When the reaction Ge2H6(g) + H* → GeH3* + GeH4(g) (exchange with a surface group; the molecule's Ge atom gives one of its own H atoms to the leaving group, and takes the surface's) at a surface Si atom on hydrogen-covered silicon (111) surface (1.15 nm² surface cell) is calculated with RPBE//r2SCAN+rVV10 (remark: not checked against measurements; the saddle covers only part of the step), the activation barrier from the adsorbed state is 1.42 eV, the apparent activation energy (TS relative to the separated reactants) is 1.56 eV, the reverse activation barrier measured from the adsorbed final state is 1.38 eV and the overall kinetic barrier for reaction and desorption (largest cumulative climb between any state and a later one) is 1.61 eV. We ran r2SCAN+rVV10 on the etch step (*O)3SiH + HCl(g) → (*O)2SiHCl + *OH (HCl breaking the Si-O back bond) on hydroxylated α-cristobalite SiO2(101) (4.9 OH/nm², single silanols) (1.63 nm² surface cell) (remark: this method missed its lab check on barriers) and found that its energy barrier from the adsorbed reactants to the transition state is 1.51 eV, its E(TS) − E(separated reactants) is 1.01 eV and its ΔE‡_rev is 0.40 eV.